Compound	Space group	Method	Result
calcium magnesium rhodium germanide (CaMgRh2Ge2)	P4mm	r2SCAN	unscreened free-carrier plasma energy ħω_p 3.73 eV; minimum unscreened plasma energy over polarizations 3.64 eV; lowest-energy plasmon 15.50 eV; solar absorptivity of the opaque material 49 %; luminous transmittance of a 10 nm thick film 29 %; hyperbolic spectral bandwidth Δ(ħω) 0.00 eV
intermetallic CaAuCd	Pnma	r2SCAN	Au 5d orbital occupancy per atom 9.8; gold 5d band centre (filled states only, Fermi level at zero) -4.77 eV; Cd 4d orbital occupancy per atom 10; cadmium 4d band centre (filled states only, Fermi level at zero) -9.15 eV